Q: What does LDA give for substitutional Zn on the Ti site (Zn_Ti) (6-fold site) in Ti3C2Si MAX phase (site fraction 1/24) (remark: doubtful: it includes the strain energy of another functional's geometry)?
A: The energy of substitution is 5.6 eV.

Task: estimate the optPBE-vdW result for substitutional Nb on the Zr site (Nb_Zr) (next to 3 Ir and 4 P) in Zr2IrP [P-1] (site fraction 1/16) (remark: doubtful: it includes the strain energy of another functional's geometry).
Answer: energy of substitution 1.0 eV

Q: What does r2SCAN give for Se substituting for Bi in SrAuBi [P63/mmc] (1 in 8) (remark: doubtful)?
A: The energy of substitution is -0.3 eV.

Task: estimate the SevenNet-l3i5 (machine-learned potential) result for substitutional Cd on the Ca site (Cd_Ca) in dicalcium cuprate [Immm] (site fraction 1/10).
Answer: energy of substitution 4.1 eV

Q: What does r²SCAN+D3(BJ) give for In substituting for Cu in Ti4Cu2O [Fd-3m] (1 in 8)?
A: The energy of substitution is 0.8 eV.

Task: estimate the HSE06 result for Na substituting for Sn in SnSb2Te4 [R-3m] (1 in 4) (remark: doubtful: it includes the strain energy of another functional's geometry).
Answer: energy of substitution -0.9 eV

Task: estimate the PBEsol result for substitutional Fe on the Pd site (Fe_Pd) in Pt5Pd2Zn [Pbam] (site fraction 1/8).
Answer: energy of substitution -0.4 eV

Q: What does r2SCAN give for substitutional Ga on the Cd site (Ga_Cd) in CdInSbSe [R3m] (site fraction 1/7) (remark: doubtful)?
A: The energy of substitution is 1.0 eV.

Task: estimate the HSE06 result for substitutional Ta on the Nb site (Ta_Nb) (11-fold site) in pentaniobium trisilicide [Fmmm] (site fraction 1/20) (remark: doubtful: it includes the strain energy of another functional's geometry).
Answer: energy of substitution 0.1 eV

Q: What does BEEF-vdW give for substitutional Al on the Sn site (Al_Sn) (4-fold site) in Ca2Pt4ZnSn3 [C222] (site fraction 1/9) (remark: doubtful: it includes the strain energy of another functional's geometry)?
A: The energy of substitution is -0.6 eV.

Q: What does PET-OMat-S (machine-learned potential) give for Pb substituting for In in Mg9InSn2 [P4/mmm] (1 in 4)?
A: The energy of substitution is 0.1 eV.

Q: What does optB88-vdW give for substitutional Sn on the Ge site (Sn_Ge) in Hf3Ti2Ge3 [P63/mcm] (site fraction 1/12) (remark: doubtful: it includes the strain energy of another functional's geometry)?
A: The energy of substitution is 1.3 eV.

Q: What does HSE06 give for Br substituting for Se in BaAg2SiSe2Te2 [Fmm2] (1 in 8) (remark: doubtful)?
A: The energy of substitution is 1.1 eV.

Task: estimate the OFR2 result for substitutional Pd on the Pt site (Pd_Pt) in Ca2PtAu [Amm2] (site fraction 1/6) (remark: doubtful: it includes the strain energy of another functional's geometry).
Answer: energy of substitution 0.5 eV

Task: estimate the HSE06 result for substitutional Pt on the Ir site (Pt_Ir) (site 1 of 3) in Ir5Al [Cmmm] (site fraction 1/30).
Answer: energy of substitution -0.2 eV

Q: What does SOGGA11 give for substitutional Li on the Pb site (Li_Pb) (site 1 of 3) in Pb3CdSn2Se6 [P1] (site fraction 1/6) (remark: doubtful: it includes the strain energy of another functional's geometry)?
A: The energy of substitution is -0.6 eV.